First-principles data

PBEsol gives the tantalum palladium silicide TaPd3Si2 (P4/mmm) an atomic volume of 14 Å3/atom.